At the LDA level, MoP (P-6m2, #187) (external pressure of 4 GPa) shows an average DOS within approximately ±0.2 eV of the Fermi level of 0.360 states/eV per atom and an average electron speed at the Fermi level of 6.650 10⁵ m/s.

According to r²SCAN, rock-salt ZrC (Fm-3m, #225) (external pressure of 6 GPa) has an average DOS within approximately ±0.2 eV of the Fermi level of 0.133 states/eV per atom.

At the LDA level, Ga3P2Sb (P3m1, #156) (constrained to the Ga3P2As lattice) shows an average DOS within approximately ±0.2 eV of the Fermi level of 0.045 states/eV per atom.

At the LDA level, β-Sn (I4_1/amd, #141) ((001) in-plane biaxial strain of -1.6%) shows an average DOS within approximately ±0.2 eV of the Fermi level of 0.453 states/eV per atom and an average electron speed at the Fermi level of 12.91 10⁵ m/s.

According to LAK, TiTaC2 (R-3m, #166) has an average DOS within approximately ±0.2 eV of the Fermi level of 0.266 states/eV per atom and an average electron speed at the Fermi level of 7.603 10⁵ m/s.

At the r²SCAN level, ScMgGe (P63/mmc) shows an average DOS within approximately ±0.2 eV of the Fermi level of 0.441 states/eV per atom.

According to GGA-PBEsol, RuAl (P-6m2, #187) (constrained to the RuCu lattice) has an average DOS within approximately ±0.2 eV of the Fermi level of 0.723 states/eV per atom, an average electron speed at the Fermi level of 5.593 10⁵ m/s, an unscreened plasma energy averaged over polarisation directions of 8.320 eV, a free-carrier plasma energy in the ab plane of 6.345 eV, an unscreened plasma frequency along c of 11.28 eV and a product of resistivity and electron mean free path, averaged over directions of 5.741 10⁻¹⁶ Ω m².

According to GGA-PBE, fluorite-type PtGa2 (external pressure of 4 GPa) has an average DOS within approximately ±0.2 eV of the Fermi level of 0.381 states/eV per atom and an average electron speed at the Fermi level of 10.57 10⁵ m/s.